Computed values

crystal	symmetry	theory	remark	result
LiRhSi2	P4/nmm, no. 129	DFT (LDA)	doubtful: it includes the strain energy of another functional's geometry	ΔH_f -0.46 eV per atom
PtS2F2	C2/m, no. 12	N12-SX	-	density of states within about 0.2 eV of the Fermi energy 0.248 states/eV per atom